First-principles data

compound & case & method & remark & lattice thermal conductivity at 300 K (with only the defect's force-constant change) [W/(m K)] \\
\hline
3C-silicon carbide & niobium substituting for silicon, [defect] = 1×10²⁰ cm⁻³, q = +1, ignoring scattering from mobile carriers & PBEsol (partly with r²SCAN force constants) + T-matrix and Boltzmann transport & the same calculation in r2SCAN missed its lab check on dopants that give free carriers; the defect's scattering is probably a little low; may not be converged in the phonon mesh; from a small supercell, whose images affect the defect strongly & 290 \\